Crystal; Symmetry; Case; Method; Remark; Result
surface reaction MoOCl4_ads → MoOCl3_ads + Cl_ads on Mo(110) with 3.6 × 10¹⁴ cm⁻² of preadsorbed C2H5; -; 1.12 nm² cell; r2SCAN+rVV10//rev-vdW-DF2; "the same calculation in rev-vdW-DF2 missed its lab check on clean surfaces' barriers; the layer rearranges into a higher form than its reference, and a lower one may exist"; energy of the transition state relative to the gas-phase reactant -6.05 eV
interstitial H near the interface of Al2O3 on As-terminated In0.5Ga0.5As(001); -; 0.3 Å into the amorphous Al2O3 from interface 2, the lower As-terminated (001) face of In0.5Ga0.5As against Al2O3, bonded to 1 O at charge +1, bonded to 2 Al at charge -1; TASK; "one site in one model; shallow levels aren't counted; includes a wider rearrangement of the stack; its depth differs with its charge"; "stable charge with the Fermi level at the VBM of In0.5Ga0.5As 1 e; stable charge with the Fermi level at the CBM of In0.5Ga0.5As -1 e"
otherwise H-covered Si(001)-2×1; -; reaction Br* + H* → HBr(g) (recombinative desorption) at the two atoms of one dimer (Si-Br and Ge-H), 2.36 nm² cell; HSE06-D3(BJ)//r2SCAN+rVV10; "r2SCAN+rVV10 missed its lab check on barriers; no saddle was found"; activation barrier 2.78 eV
clean (0001) facet of Ru; -; "tricarbonyl(trimethylenemethane)ruthenium adsorbed on a full inhibitor layer of trimethylamine (bound by NMe3 → C3H8N* + ½ H2; 3.2 per nm²), 1.57 nm² cell"; transition-state theory on r2SCAN+rVV10; "not checked against measurements; it binds more strongly between the inhibitors; rates may be too high at low temperature; with estimated vibrations"; "Arrhenius activation energy of molecular desorption (250 °C) 0.58 eV; log10 of the prefactor of molecular desorption in s⁻¹ (250 °C) 17.6; log10 of the rate constant of molecular desorption in s⁻¹ (150 °C) 10.6; log10 of the rate constant of molecular desorption in s⁻¹ (250 °C) 12.0; log10 of the rate constant of molecular desorption in s⁻¹ (350 °C) 12.9"
H3PO4 + SiH2(GeH3)2 → P(O)(OH)2(OSiH2GeH3) + GeH4 (in water); -; undissociated molecules at 1 mol/L in pure water, no explicit solvent; LC-ωPBE-D3(BJ)/SMD//B3LYP-D4; checked against only a few measurements; Gibbs energy of reaction at 25 °C -50.1 kJ/mol
Al0.67Sc0.33N:Be (rock salt, 12.5 cation% Be, 4.17% of N sites vacant for charge compensation); -; stress-free, one quasi-random Al26Sc16Be6N46 cell; LDA; the same calculation in r2SCAN+rVV10 missed its lab check; energy relative to the wurtzite phase 1.0 meV per formula unit
low-density amorphous InGaZnO4 (5.53 g/cm³); -; "O atom (bonded to 1 In, 1 Ga and 2 Zn; 2.46 Å from the defect) at interstitial H (charge -1; as H on metal; nearest metals Zn at 1.7 Å, In at 1.9 Å, Zn at 2.9 Å, In at 2.9 Å and In at 3.4 Å)"; LAK on r2SCAN geometries; "such values missed their lab check; a learned potential made the glass; usually not the lowest form at this charge"; quadrupole coupling C_Q of ¹⁷O 2.33 MHz
W; Im-3m, #229; substitutional P on the W site at the 1/2⟨111⟩ screw dislocation, Burgers vector 1/2⟨111⟩, line along ⟨111⟩, one defect per 8.2 Å of line; RPBE on PBEsol geometries; the same calculation in r2SCAN missed its lab check; binding energy to the dislocation (positive if they attract) 1.17 eV
tetragonal (P42/nmc) Hf0.5Zr0.5O2:Gd,F with Gd at a cation-site fraction of 3.12% and F at an anion-site fraction of 1.56%; -; stress-free, one quasi-random Zr16Hf15GdO63F cell; r2SCAN+rVV10; -; "mean Born effective charge of Gd 4.05 e; mean Born effective charge of Hf 5.30 e; mean Born effective charge of Zr 5.39 e; mean Born effective charge of O -2.67 e; mean Born effective charge of F -1.64 e"
O vacancy near the interface of amorphous Al2O3 on bixbyite In2O3(001); -; 4.8 Å into the bixbyite In2O3 from interface 2, total charge 0, reaction: the O vacancy + H2 → 2 H on its cations; r2SCAN+rVV10 + transition-state theory with a kT/h prefactor; "one path at one site in one model; not checked against measurements"; "log10 of the zero-point-corrected forward rate per second (at 125 °C) 6.8; log10 of the zero-point-corrected forward rate per second (at 400 °C) 9.5; log10 of the zero-point-corrected reverse rate per second (at 125 °C) -3.8; log10 of the zero-point-corrected reverse rate per second (at 400 °C) 3.2"
Si(111):H with one H bonded to each outermost Si; -; reaction Si-H* + Hf(NEtMe)4 → Si-Hf(NEtMe)3* + HNEtMe (ligand exchange on a hydrogen-ended surface), 1.15 nm² cell; RPBE//r2SCAN+rVV10; not checked against measurements; overall barrier (largest rise from any state to a later one, desorption included) 1.71 eV
amorphous In-Ga-Zn oxide (In:Ga:Zn = 1:2:1); -; mean spectrum of 32 random O atoms, defect-free, 1 eV broadening, energy scale calibrated to ZnO's measured peak; r2SCAN with a full core hole; "such values missed their lab check; a learned potential made the glass"; "onset of the O K-edge absorption (where the cross-section reaches 0.25 Mb) 532.15 eV; centroid of the O K-edge absorption (over 528 to 548 eV) 538.60 eV; peak energy of the O K-edge absorption (the only peak) 534.3 eV"
W (single atom) / free-standing 1L h-BN with tetravacancy (1 N + 3 adjacent atoms missing); -; -; RPBE on r2SCAN+rVV10 geometries; "not checked against measurements; leaving the opening costs more"; barrier to pass through the sheet from where it lands 0.01 eV
single gas-phase pair of neutral Ge and Sn atoms; -; lowest electronic state found, spin-unrestricted; scalar-relativistic ωB97M-V; unlike r2SCAN's; net number of unpaired spins (0.4 Å apart) 2
amorphous In-Ga-Zn-O (In:Ga:Zn = 1:4:1); -; "O atom (neighbours Ga at 1.85 Å (which has 4 O), Ga at 1.87 Å (5 O), Ga at 2.20 Å (5 O); 2.36 Å from the defect) at interstitial H (charge 0; as H on metal; nearest metals Zn at 2.0 Å, Ga at 2.1 Å, Ga at 2.6 Å, Ga at 2.9 Å and Ga at 3.2 Å)"; HSE06 on r2SCAN geometries; "a learned potential made the glass; this form is never the stable one in HSE06"; "isotropic ¹⁷O hyperfine coupling -16.2 MHz; principal ¹⁷O hyperfine value (smallest in size) -6.3 MHz; principal ¹⁷O hyperfine value (middle in size) -6.5 MHz; principal ¹⁷O hyperfine value (largest in size) -35.8 MHz"
H2S on an amorphous SiO2 surface with an Si-CH3 density of 4.1 nm⁻²; -; coverage 0.69 per nm², intact; RPA@PBEsol//r2SCAN+rVV10; "not checked against measurements; one small patch, and a learned potential made the glass"; adsorption energy (negative if bound) -0.28 eV
OH-terminated amorphous HfO2 (6.7 OH nm⁻²); -; "reaction Si(nBu)(OH)3 → C4H11O3Si* + H* (by O-H scission; Si(nBu)(OH)3 = butyltrihydroxysilane), 1.19 nm² cell"; optB88-vdW//r2SCAN+rVV10; "not checked against measurements; one patch of a glass that a learned potential made; other bonds change too; the product is barely a minimum"; reaction energy (from the separated reactants to the adsorbed products) -1.64 eV
corundum (Al2O3); -; Cu interstitial defect (Cu_i), charge 0, spin 1/2, about C1 symmetry, nucleus: O with 4 Al at 1.89 to 2.03 Å and 1 Cu at 2.33 Å, 3.7 Å from the atom with the most spin; DD-PBE0 on HSE06 geometries; this charge is never the stable one; "isotropic ¹⁷O hyperfine coupling a -20.3 MHz; axial ¹⁷O hyperfine coupling b (A∥ = a + 2b) -1.56 MHz; quadrupole coupling eQVzz/h of ¹⁷O 2.14 MHz; net spin on the atom (in its Voronoi cell) 0.013 electrons"
gaseous Sb(NMe2)3⁻; -; doublet, anion of: tris(dimethylamido)antimony; ωB97X-D3(BJ); the ion is at best metastable; "Hirshfeld charge on the Sb atom 0.19 e; least positive Hirshfeld charge on one dimethylamido ligand -0.41 e; most positive Hirshfeld charge on one dimethylamido ligand -0.37 e; Hirshfeld spin population on the Sb atom 0.56; lowest Hirshfeld spin population on one dimethylamido ligand 0.07; highest Hirshfeld spin population on one dimethylamido ligand 0.18"
Cu substituting for Si at the (112)[1-10] symmetric tilt grain boundary in C11b WSi2; -; one solute atom per 0.82 nm²; RPBE; not checked against measurements; Rice-Wang change in the work of separation per solute atom (negative if embrittling) (solute at its most stable site on either fracture surface) 0.60 eV
wurtzite-structure AlN with 4.17% of its cation sites occupied by Fe; -; stress-free, one quasi-random Al46Fe2N48 cell; LDA; -; longitudinal sound speed along c at open circuit 10.73 km/s
regular Si-O bond near the interface of SiO2 on the polar faces of GaN; -; 1.3 Å into the amorphous SiO2 from interface 1, the Ga face, (0001), of GaN against SiO2, total charge 0, reaction: among the atoms of Si-O + H2, a step that breaks Ga-O and H-H and forms Ga-H and O-H; r²SCAN; "one path at one site in one model; a more direct path may be much lower; not checked against measurements"; "forward barrier 2.65 eV; reverse barrier 2.44 eV"
(0001)-oriented beta-Si3N4 with surface concentrations of 6.0 NH2/nm2 and 6.0 NH/nm2; -; "reaction N-SiH2I* + H → N-SiH2* + HI (ligand's removal by a hydrogen atom; following N-H* + SiH2I2 → N-SiH2I* + HI; the grafted Si is bonded to one NH of the surface), 1.50 nm² cell"; r2SCAN+rVV10; the saddle may be that of another motion; "zero-point correction to the activation barrier (from the adsorbed state) 0.05 eV; zero-point correction to the transition-state energy (relative to the separated reactants) 0.09 eV"
tetragonal polymorph of Hf0.5Zr0.5O2 (P42/nmc) with 6.25% of its cation sites taken by Gd and 6.25% by Ta; -; stress-free, one quasi-random Hf14Zr14Gd2Ta2O64 cell; HSE; "the same calculation in r2SCAN+rVV10 missed its lab check; the tetragonal cell is distorted, and is tetragonal only on average; linear only in small fields"; "mean static permittivity (at fixed strain) 43.9; lowest principal static permittivity (at fixed strain) 19.5; middle principal static permittivity (at fixed strain) 51.4; highest principal static permittivity (at fixed strain) 60.9"
aqueous cleavage of the Si-H bond of SiH(SiH3)2-H (a cluster model of silicon) by HF with H3O⁺; -; 3 further explicit waters, etchant at 1 mol/L, its parts already together, direct path with no adduct; DLPNO-CCSD(T)/CBS//B3LYP-D4 plus ωB97M-V/SMD solvation; "this method missed its lab check; the change with temperature is unreliable"; log10 of the Eyring rate per bond in s⁻¹ (80 °C, 1 mol/L of preassociated etchant) -5.2
amorphous oxide of In and Zn in the atomic ratio 1:2; -; "metal with a share of the trapped electrons at interstitial H (charge -1; with two electrons trapped on metals)"; HSE06 ΔSCF on r2SCAN geometries; "not checked against measurements; a learned potential made the glass; without the cell's charged background, about 0.2 eV higher per unit of positive charge; most sites may ionize in a larger cell; most sites are probably less stable than at charge +1"; "core-level Zn 2p binding-energy shift (relative to its element's mean in the defect-free film, mean over 4 sites where that is Zn) 0.07 eV; core-level Zn 2p binding-energy shift (relative to its element's mean in the defect-free film, lowest of 4 sites where that is Zn) -0.13 eV; core-level Zn 2p binding-energy shift (relative to its element's mean in the defect-free film, highest of 4 sites where that is Zn) 0.48 eV"
the 180° domain wall on (100) in polar orthorhombic (Pca21) Hf0.5Zr0.5O2; -; with the tetragonal pattern reversed and the polar layers in register, cations ordered in planes that alternate along c; HSE06 on r2SCAN+rVV10 geometries; not checked against measurements; "calculated band gap (of a single domain, on the supercell's k-mesh) 5.62 eV; calculated band gap (with the walls, on the supercell's k-mesh) 5.46 eV; valence band edge relative to a single domain's 0.17 eV; conduction band edge relative to a single domain's 0.01 eV"
a bilayer of α-In2Se3 (fourfold side down) on α-In2Se3 (fourfold side up) in AcBbA BcCaB stacking; -; sites lettered from the bottom, anions in capitals, in an applied vertical field D/ε0, positive upward, atoms held fixed; HSE06 on r2SCAN+rVV10 geometries; not checked against measurements; "calculated band gap at -2 V/nm 1.075 eV; calculated band gap at 0 V/nm 1.283 eV; calculated band gap at 2 V/nm 1.084 eV"
loss of neutral Ir from gas-phase Ir(CO)⁺ to give CO⁺; -; -; ωB97M-V//ωB97X-D3(BJ); not checked against measurements; dissociation energy at 0 K 8.29 eV
CH3O adsorbed on Al/Ni-terminated NiAl(110); -; 0.94 nm² cell; r2SCAN+rVV10//rev-vdW-DF2; "not checked against measurements; the surface itself rearranges"; "mean formation energy per adsorbate (8.5 per nm², against CH4(g), H2O(g) and H2(g)) 0.30 eV; mean formation energy per adsorbate (9.6 per nm², against CH4(g), H2O(g) and H2(g)) 0.36 eV"
subsurface interstitial F under the Si-terminated CoSi2(111) surface; -; the most weakly bound atom of an adsorbed layer of 10.1 F atoms/nm² (5 per cell), with the others left on the surface, most stable site 2.58 to 5.16 Å deep; rev-vdW-DF2; -; "largest displacement of a host atom (in the cell, from all its F atoms together) 1.15 Å; strain energy of the host lattice (in the cell, from all its F atoms together) 3.83 eV"
reaction Ti(N(CH3)2)2(NH2)(Cp)* → Ti(N(CH3)2)2(Cp)* + NH2* on N/Ti-terminated TiN(100); -; -; rev-vdW-DF2; this method missed its lab check; activation barrier from the adsorbed reactant 0.95 eV